First-principles data

We ran PBEsol on HSE06 geometries on a Ge_Al-V_Al pair in aluminium nitride (charge 0, spin 1, about C1 symmetry, nucleus: Al with 4 N at 1.87 to 1.89 Å, 1.87 Å from the atom with the most spin, the higher in isotropic coupling's size of 2 such) (remark: the isotropic part lacks core polarization) and found that its isotropic ²⁷Al hyperfine coupling a is -11.8 MHz and its axial ²⁷Al hyperfine coupling b (A∥ = a + 2b) is 0.44 MHz.
When C on O's site next to Zn on Al's site in α-Al2O3 [R-3c] (charge 0, spin 1/2, about C1 symmetry, nucleus: Al with 5 O at 1.80 to 2.03 Å and 1 C at 2.00 Å, 2.0 Å from the atom with the most spin) is calculated with r2SCAN on HSE06 geometries (remark: this charge is never the stable one; the isotropic part lacks core polarization), the isotropic ²⁷Al hyperfine coupling a is 16.5 MHz and the axial ²⁷Al hyperfine coupling b (A∥ = a + 2b) is 5.35 MHz.